When the reaction C6H13S* + H* → HexSH at a full inhibitor layer of hexanethiol (bound by HexSH + OH* → C6H13S* + H2O; 4.2 per nm²) on amorphous HfO2 with 6.7 OH per nm² (1.19 nm² cell) is calculated with rev-vdW-DF2//r2SCAN+rVV10 (remark: r2SCAN+rVV10 missed its lab check on layers' densities and losses; one patch of a glass that a learned potential made), the activation barrier is 0.36 eV, the ΔE<sub>rxn</sub> to the adsorbed products is 0.14 eV, the reaction energy to the separated products is 1.17 eV and the E<sub>des</sub> of the gaseous product is 1.03 eV.

When the aqueous cleavage of the Ge-Ge bond of GeH2(GeH3)-GeH3 (a cluster model of germanium) by F⁻ with NH4⁺ (+3 explicit H2O, [preassociated etchant] = 1 M, direct path, no adduct, not the lowest found) is calculated with r2SCAN-D4/SMD//B3LYP-D4 (remark: this method missed its lab check; rough, as a constrained structure stands in for a saddle; ωB97M-V's barriers for Ge and SiGe are far above those from measured etch rates), the ΔG‡(25 °C, largest rise from reactants or any earlier minimum) is 159.4 kJ mol⁻¹.

We ran PBEsol ΔSCF on r2SCAN+rVV10 geometries on a C atom (bonded to 3 H and C; one of 2 alike) of intact adsorbed AlMe2(OiPr) on bare CoSi2(111), ending in a Si-Co-Si trilayer (coverage 0.91 per nm²) (remark: its lab check passed, but had no case like this; at best metastable, as a reacted form is lower) and found that its C 1s binding energy (referenced to the Fermi level, calibrated to one measured line) is 284.66 eV.

When O on As's site with added H near the interface of Al2O3 on As-terminated In0.5Ga0.5As(001) (distance from interface 1 4.4 Å, within In<sub>0.5</sub>Ga<sub>0.5</sub>As, upper (001) face ending in As and adjoining Al<sub>2</sub>O<sub>3</sub>) is calculated with r2SCAN (remark: one site in one model; shallow levels aren't counted), the equilibrium defect charge state across the full band gap of In<sub>0.5</sub>Ga<sub>0.5</sub>As is 0.00 e.